DFT results

Sr2Ta2O7 [Cmcm], +3.38% shear strain between [100] and [001] by mBEEF → calculated band-gap energy 3.34 eV [experiment: unstrained Sr2Ta2O7 (Cmcm): band gap 4.6 eV (powder)]
MgGa2Te4 [I-4] by rev-vdW-DF2 → hole effective mass (harmonic mean over directions) 0.278 m₀